Task: estimate the rev-vdW-DF2 result for the ordered Cd0.8Zn0.2Te (010) surface (Cm) (slab thickness = 4.5 Å) (remark: doubtful: it includes the strain energy of another functional's geometry).
Answer: surface energy per unit area 0.3 J/m^2

Q: What does vdW-DF-cx give for the (11-20) surface of Zr2AlC (R-3m) (9.9 Å film) (remark: doubtful: it includes the strain energy of another functional's geometry)?
A: The surface energy per unit area is 2.4 J/m^2.

Q: What does r²SCAN+SOC give for a (100) slab of barium copper nitride Ba2CuN2 (I4/mmm) (slab thickness = 6.0 Å)?
A: The surface energy per unit area is 1.0 J/m^2.

Task: estimate the r²SCAN+D3(BJ)-ATM result for the Ti4GaC2Se (11-20) surface (P-6m2) (slab thickness = 4.7 Å).
Answer: surface energy per unit area 2.4 J/m^2